First-principles data

Formula  Symmetry  Case  Theory  Result
orthorhombic Sc$_{2}$Ni$_{3}$Si$_{4}$ (101)  No. 64  ISPIN = 1  r2SCAN  specific surface energy 1.56 J m-2
monoclinic CaAl$_{2}$O$_{4}$  No. 4  -  r2SCAN  rigidity modulus 50 GPa; E-modulus 126 GPa
hexagonal Mg$_{2}$Ir$_{12}$Si$_{7}$  No. 174  -  r2SCAN  heat of formation -0.64 eV/atom
monoclinic PbBiSe$_{2}$Br  No. 12  -  AMSET (on r2SCAN's bands)  electron mobility (μ$_{e}$) of the cell's absorber 40.8 cm²/(V s); hole drift mobility in the PV cell 16.0 cm²/(V s)